* ordered SnS0.5Se1.5 [P3m1]: PBE computed bandgap 0.53 eV
* WRuP2Cl2 [P-6m2]: rev-vdW-DF2 cell volume per atom 17.5 Å^3/atom